At the GGA-PBEsol level, Rb$_{5}$NaO$_{2}$Te [P4/mmm, tetragonal] (remark: doubtful) shows a hole mass (harmonic mean over directions) of 2.245 m_e.
According to r2SCAN+D3(BJ), Pt$_{3}$SO$_{5}$ [R3, rhombohedral] has a hole mass (harmonic mean over directions) of 1.771 m_e and a highest zone-centre vibration of the computed cell of 600.8 cm⁻¹.
According to r²SCAN, MgCd2ZnSe4 [Cm] has a hole mass (harmonic mean over directions) of 0.383 m_e, a highest zone-centre vibration of the computed cell of 290.2 cm⁻¹ and an energy of mixing from Cd3ZnSe4 and Mg3ZnSe4 in the Cm structure of 4.263 meV/atom.
At the r2SCAN+SOC level, Ge$_{3}$S$_{5}$Se [R3, rhombohedral] shows a hole mass (harmonic mean over directions) of 0.512 m_e.
According to DFT-LDA, Bi$_{2}$STeI$_{2}$ [P3m1, trigonal] has a hole mass (harmonic mean over directions) of 0.832 m_e, a shear modulus (Hill average) of 13.00 GPa, a Young's modulus (Hill average) of 33.35 GPa, an elastic constant C11 of 54.56 GPa and an elastic constant C12 of 22.39 GPa.
According to r²SCAN, RbCd$_{3}$ZnPAs$_{2}$ [Pmm2, orthorhombic] (remark: doubtful) has a hole mass (harmonic mean over directions) of 0.809 m_e.
According to GGA-PBEsol, Na$_{2}$Ga$_{2}$S$_{3}$Se [C2, monoclinic] has a hole mass (harmonic mean over directions) of 0.576 m_e, a shear modulus (Hill average) of 10.60 GPa, a Young's modulus (Hill average) of 28.80 GPa, a Poisson's ratio (Hill average) of 0.358 and a longitudinal speed of sound in a polycrystal of 3.869 km/s.
According to rVV10, MgThI4Br2 [C2/m] has a hole mass (harmonic mean over directions) of 1.465 m_e, a shear modulus (Hill average) of 6.50 GPa, a Young's modulus (Hill average) of 16.78 GPa, a highest zone-centre vibration of the computed cell of 258.0 cm⁻¹, an energy of mixing from MgThI6 and MgThBr6 in the P-31m structure of 1.807 meV/atom and a Poisson's ratio (Hill average) of 0.290.
At the GGA-PBEsol level, ordered Mg$_{0.75}$Cd$_{0.25}$O [Cmmm, orthorhombic] (remark: doubtful) shows a hole mass (harmonic mean over directions) of 1.334 m_e.
According to r²SCAN, LiAlSnPbO6 [R3] has a hole mass (harmonic mean over directions) of 2.145 m_e, a highest zone-centre vibration of the computed cell of 664.5 cm⁻¹ and an energy of mixing from LiAlPb2O6 and LiAlSn2O6 in the R3 structure of -2.765 meV/atom.
At the PBEsol+D3(BJ) level, MgZnCd$_{2}$Te$_{4}$ [Cm, monoclinic] shows a hole mass (harmonic mean over directions) of 0.237 m_e and an energy of mixing from MgCdTe2 and ZnCdTe2 in the Cm structure of 5.953 meV/atom.
According to rVV10, HfRuI$_{6}$ [P$\bar{3}$1m, trigonal] (remark: doubtful) has a hole mass (harmonic mean over directions) of 6.737 m_e.
At the GGA-PBEsol level, Sr$_{3}$Sc$_{2}$O$_{5}$Te [P4/mmm, tetragonal] (remark: doubtful) shows a hole mass (harmonic mean over directions) of 0.634 m_e.
According to PBEsol+D3(BJ), KHI$_{2}$ [I4/mcm, tetragonal] has a hole mass (harmonic mean over directions) of 0.653 m_e.
At the r2SCAN+D3(BJ) level, Mg$_{2}$AlIn$_{3}$Se$_{8}$ [R$\bar{3}$m, rhombohedral] shows a hole mass (harmonic mean over directions) of 0.608 m_e.
At the r²SCAN level, PdPt$_{3}$Ag$_{2}$S$_{6}$ [C2/m, monoclinic] (remark: doubtful) shows a hole mass (harmonic mean over directions) of 0.754 m_e.
According to r²SCAN, In2MnCdF6 [Fm-3m] (remark: not the ground state; doubtful) has a hole mass (harmonic mean over directions) of 1.967 m_e.
At the MS0 level, Cs2Li4Br3Cl3 [I222] (remark: doubtful) shows a hole mass (harmonic mean over directions) of 3.507 m_e.
At the PBEsol+U level, Zn$_{2}$SnSe$_{2}$S$_{2}$ [C2, monoclinic] shows a hole mass (harmonic mean over directions) of 0.382 m_e.
According to TASK, Cd$_{2}$SnSe$_{2}$S$_{2}$ [Fmm2, orthorhombic] has a hole mass (harmonic mean over directions) of 0.578 m_e.
According to r2SCAN+D3(BJ)-ATM, Rb2AgZrOF5 [I4mm] has a hole mass (harmonic mean over directions) of 1.645 m_e.
At the PBEsol+D3 level, Mg$_{2}$Si$_{2}$P$_{3}$Sb [C2, monoclinic] shows a hole mass (harmonic mean over directions) of 0.285 m_e.
According to GGA-PBEsol, Li$_{5}$PS [P4/mmm, tetragonal] has a hole mass (harmonic mean over directions) of 0.431 m_e, a shear modulus (Hill average) of 38.63 GPa, a Young's modulus (Hill average) of 89.39 GPa, an elastic constant C11 of 108.3 GPa and an elastic constant C12 of -1.12 GPa.
At the HSE level, BiAlPAs [Cc, monoclinic] shows a hole mass (harmonic mean over directions) of 0.345 m_e, a shear modulus (Hill average) of 23.70 GPa, a Young's modulus (Hill average) of 61.31 GPa, a Poisson's ratio (Hill average) of 0.294, a longitudinal speed of sound in a polycrystal of 3.790 km/s and a transverse speed of sound in a polycrystal of 2.049 km/s.